{"compound": "interstitial nitrogen at the (112)/[11̄0] symmetric tilt boundary in θ-phase CuAl₂", "system": "one solute per 0.83 nm² of boundary area", "method": "r²SCAN", "remark": "not checked against measurements", "interstitial segregation energy from bulk CuAl₂ at the lowest-energy segregation site (negative if exothermic) [eV]": 0.06}